Computed values

IrGe2 [I41/acd] was studied in r²SCAN, where its D_calc equals 11.37 g/cm^3, its signed distance to the hull of all other phases (positive above) equals 43 meV atom⁻¹, its cohesive energy (E_coh) equals 5.18 eV atom⁻¹ and its DOS(EF) equals 0.30 per eV per atom.
NiWP2 [P63/mmc] was studied in r²SCAN, where its D_calc equals 9.41 g/cm^3, its signed distance to the hull of all other phases (positive above) equals -49 meV atom⁻¹, its cohesive energy (E_coh) equals 5.36 eV atom⁻¹ and its DOS(EF) equals 0.24 per eV per atom.
Within r²SCAN, Be4Ir7Si3 [R-3m] is found to have a D_calc of 14.90 g/cm^3, a signed distance to the hull of all other phases (positive above) of 15 meV atom⁻¹, a cohesive energy (E_coh) of 6.38 eV atom⁻¹ and a DOS(EF) of 0.08 per eV per atom.
Within GGA-PBEsol, Cu4Ac3Si4 [Immm] is found to have a D_calc of 7.87 g/cm^3 and a DOS(EF) of 0.44 per eV per atom.
Within r²SCAN, Sn3Ca2Ba [Cmcm] is found to have a D_calc of 4.75 g/cm^3, a cohesive energy (E_coh) of 3.42 eV atom⁻¹ and a DOS(EF) of 0.392 per eV per atom.
Within r²SCAN, Ti12Zr5PtPb18O54 [Pm] is found to have a D_calc of 8.01 g/cm^3, a signed distance to the hull of all other phases (positive above) of 25 meV atom⁻¹ and a cohesive energy (E_coh) of 5.74 eV atom⁻¹.
Within r²SCAN, BaSc3Os2Ge [P4/nmm] is found to have a D_calc of 7.87 g/cm^3, a signed distance to the hull of all other phases (positive above) of 29 meV atom⁻¹, a cohesive energy (E_coh) of 5.47 eV atom⁻¹ and a DOS(EF) of 0.55 per eV per atom.
Fe3Ti2Sb [P-3m1] was studied in GGA-PBEsol, where its D_calc equals 8.20 g/cm^3, its signed distance to the hull of all other phases (positive above) equals 51 meV atom⁻¹ and its DOS(EF) equals 0.56 per eV per atom.
Within r²SCAN, Pt2NiZr3 [Cmcm] is found to have a D_calc of 10.91 g/cm^3, a signed distance to the hull of all other phases (positive above) of 16 meV atom⁻¹, a cohesive energy (E_coh) of 6.45 eV atom⁻¹ and a DOS(EF) of 0.41 per eV per atom.
AlLiGe2P4 [I-4] was studied in r²SCAN, where its D_calc equals 3.12 g/cm^3, its signed distance to the hull of all other phases (positive above) equals 18 meV atom⁻¹ and its cohesive energy (E_coh) equals 3.67 eV atom⁻¹.
Within r²SCANh, LiBeAl3Si33C36 [Cm] is found to have a D_calc of 3.20 g/cm^3 and a signed distance to the hull of all other phases (positive above) of 43 meV atom⁻¹.
Al2Ga3Ru5Fe5Ta5 [P4/nmm] was studied in r²SCAN, where its D_calc equals 11.64 g/cm^3, its signed distance to the hull of all other phases (positive above) equals 41 meV atom⁻¹, its cohesive energy (E_coh) equals 5.98 eV atom⁻¹ and its DOS(EF) equals 0.28 per eV per atom.
Within SCAN, Ir3O [P-3] is found to have a D_calc of 16.81 g/cm^3 and a DOS(EF) of 0.66 per eV per atom.
Within r²SCAN+U, MnO2 (manganese(IV) oxide) [Pnnm] is found to have a D_calc of 4.70 g/cm^3 and a signed distance to the hull of all other phases (positive above) of 22 meV atom⁻¹. In the lab, MnO2 (pyrolusite (beta, rutile type), P42/mnm) shows a density of 5 g/cm³ (approximate value).
PtPdRu2 [P2/m] was studied in r²SCAN, where its D_calc equals 14.61 g/cm^3, its cohesive energy (E_coh) equals 5.58 eV atom⁻¹ and its DOS(EF) equals 0.89 per eV per atom.
Within r²SCAN, Al2ScBO6 [Pnma] is found to have a D_calc of 3.76 g/cm^3, a signed distance to the hull of all other phases (positive above) of 33 meV atom⁻¹ and a cohesive energy (E_coh) of 6.70 eV atom⁻¹.
TaNbS [P4/mmm] was studied in r²SCAN, where its D_calc equals 9.67 g/cm^3, its signed distance to the hull of all other phases (positive above) equals 35 meV atom⁻¹, its cohesive energy (E_coh) equals 6.52 eV atom⁻¹ and its DOS(EF) equals 0.57 per eV per atom.
Hg3Cs2Te4 [Ibam] was studied in r²SCAN+rVV10, where its D_calc equals 6.67 g/cm^3, its signed distance to the hull of all other phases (positive above) equals -15 meV atom⁻¹ and its cohesive energy (E_coh) equals 2.16 eV atom⁻¹.
Ac2SbN [P21/m] was studied in r²SCAN, where its D_calc equals 8.08 g/cm^3, its signed distance to the hull of all other phases (positive above) equals -63 meV atom⁻¹ and its cohesive energy (E_coh) equals 5.06 eV atom⁻¹.
Within r²SCAN+U, KCu3Ni3GaP8O28 [P1] is found to have a D_calc of 4.03 g/cm^3.
Sc8C5 [C2/m] was studied in r²SCAN, where its D_calc equals 3.29 g/cm^3, its signed distance to the hull of all other phases (positive above) equals 60 meV atom⁻¹, its cohesive energy (E_coh) equals 5.96 eV atom⁻¹ and its DOS(EF) equals 0.35 per eV per atom.
Within r²SCAN+rVV10, LiSr10Au3O15 [Cm] is found to have a D_calc of 6.33 g/cm^3, a signed distance to the hull of all other phases (positive above) of 48 meV atom⁻¹ and a cohesive energy (E_coh) of 4.93 eV atom⁻¹.
MgBa3As2F2 [P-1] was studied in r²SCAN, where its D_calc equals 4.87 g/cm^3, its signed distance to the hull of all other phases (positive above) equals 65 meV atom⁻¹ and its cohesive energy (E_coh) equals 4.21 eV atom⁻¹.
Li3Mg2Zn7In3Se2S13 [P1] was studied in r²SCAN, where its D_calc equals 3.70 g/cm^3, its signed distance to the hull of all other phases (positive above) equals 34 meV atom⁻¹ and its cohesive energy (E_coh) equals 3.39 eV atom⁻¹.
Rh2Y [P63/mmc] was studied in r²SCAN, where its D_calc equals 9.27 g/cm^3, its signed distance to the hull of all other phases (positive above) equals 35 meV atom⁻¹, its cohesive energy (E_coh) equals 5.74 eV atom⁻¹ and its DOS(EF) equals 0.60 per eV per atom.
Within r²SCAN, SnNbTiHfB5 [P-6m2] is found to have a D_calc of 8.07 g/cm^3, a cohesive energy (E_coh) of 6.58 eV atom⁻¹ and a DOS(EF) of 0.219 per eV per atom.
Within r²SCAN+rVV10, 3C-carborundum is found to have a D_calc of 3.23 g/cm^3, a signed distance to the hull of all other phases (positive above) of -324 meV atom⁻¹ and a cohesive energy (E_coh) of 6.59 eV atom⁻¹. In the lab, it shows a density of 3.16 g/cm³ (β) and a cohesive energy of 1185 kJ/mol, or 6.141 eV per atom (zinc blende).
Ca2BaLi4Si2N6 [C2/m] was studied in r²SCAN, where its D_calc equals 3.38 g/cm^3, its signed distance to the hull of all other phases (positive above) equals 119 meV atom⁻¹ and its cohesive energy (E_coh) equals 4.36 eV atom⁻¹.
Within r²SCAN+rVV10, LiGeB6 [Cmce] is found to have a D_calc of 3.33 g/cm^3, a signed distance to the hull of all other phases (positive above) of -31 meV atom⁻¹ and a cohesive energy (E_coh) of 5.61 eV atom⁻¹.
Within r²SCAN+rVV10, Mg4CsSb3 [P4/mmm] is found to have a D_calc of 3.91 g/cm^3, a signed distance to the hull of all other phases (positive above) of -10 meV atom⁻¹ and a cohesive energy (E_coh) of 2.68 eV atom⁻¹.
Within r²SCAN, Ir5Th2Na2Si5 [P4/nmm] is found to have a D_calc of 9.98 g/cm^3, a signed distance to the hull of all other phases (positive above) of 8 meV atom⁻¹, a cohesive energy (E_coh) of 6.16 eV atom⁻¹ and a DOS(EF) of 0.41 per eV per atom.
Within r²SCAN, TiTa2Sn2C2 [P-3m1] is found to have a D_calc of 9.61 g/cm^3, a cohesive energy (E_coh) of 6.52 eV atom⁻¹ and a DOS(EF) of 0.471 per eV per atom.